First-principles data

In4PS3 (space group I4/mmm) by r2SCAN+rVV10 → G 31 GPa, Young's modulus 82 GPa
CuGaGeTe₄ (space group I-4), temperature: 300, mass of: Te, mass: 32.1 by Boltzmann equation in r2SCAN+rVV10, with Te's mass set to 32.1 → off-diagonal share of the phonon thermal conductivity at 300 K from r2SCAN Boltzmann transport with one atomic species assigned a different mass 0.94 %, four-phonon contribution to the total scattering rate of heat-carrying phonons at 300 K with one element's mass modified (BTE, r2SCAN) 9.6 %, phonon MFP at 50% κ_L accumulation at 300 K from the r2SCAN BTE with the atomic mass of one element modified 83.1 nm, lattice thermal conductivity along the a axis at 300 K from the Boltzmann transport equation in r2SCAN with the atomic mass of one element changed 6.91 W/m-K, κ_L along b at 300 K (r2SCAN, phonon BTE, modified mass for one element) 6.91 W/m-K, c-axis lattice thermal conductivity at 300 K from the Boltzmann transport equation in r2SCAN with the atomic mass of one element altered 6.62 W/m-K
CaAu₂O₄ (space group I4₁/a) by r²SCAN → incompressibility 114 GPa
Co₂GaAl (space group P4/mmm) by r²SCAN → formation energy per atom -0.37 eV atom⁻¹
marcasite FeTe2 (space group Pnnm), (210) surface, no spin by r²SCAN → E_surf 1.04 J/m2
Ag₂TeI₄ (space group I4/m) by r2SCAN+rVV10 → mass per unit volume 5.77 g cm⁻³, ΔE vs. competing phases 22 meV atom⁻¹, atomisation energy per atom 2.27 eV atom⁻¹
Nd₂Co₃Al₉ (space group Cmcm) by r²SCAN (remark: 4f moments left out) → total magnetic moment per atom 0.00 μB per atom
SrLaMgRuO6 (space group Pc) by HSE06 with spin-orbit coupling where it matters, at 300 K (remark: without spin-orbit coupling) → valence-band DOS effective mass m_d* from HSE06 5.38 m_0
La2Pd4Cu3 (space group Cmce), (021) surface by r²SCAN → E_surf 1.16 J/m2
Al2PbTe (space group I-42d), (001) surface by r2SCAN+rVV10 → E_surf 0.59 J/m2
Ti₂CdN (space group P6₃/mmc) by r²SCAN → formation energy per atom -1.11 eV atom⁻¹
Th₃Au (space group Cmcm) by the bands' velocities (r2SCAN, with PBEsol's spin-orbit correction) → ħω_p (r²SCAN) 3.29 eV
Tl₂Cu₂SnTe₄ (space group Fmm2), wavelength: 630, thickness: 500, diameter: 5, bias: 0, gap: HSE06, bands: hse06 by HSE06, with r2SCAN's spin-orbit correction → computed band gap energy E_g of the photodiode material 0.84 eV
Fe₁₃Ti₇O₃₀ (space group P1) by r2SCAN+U → G 74 GPa, Young's modulus 197 GPa
SrNdSi₄ (space group I-4m2) by r²SCAN → mass per unit volume 4.38 g cm⁻³, ΔE vs. competing phases 6 meV atom⁻¹, D(E_F) 0.31 per eV per atom
MnP-type tungsten monophosphide (space group Pnma), (210) face by r²SCAN → E_surf 1.77 J/m2